When Sc3AlTiGe3O14 (No. 8) (no spin) is calculated with DFT (r2SCAN), the E_f is -2.85 eV atom⁻¹.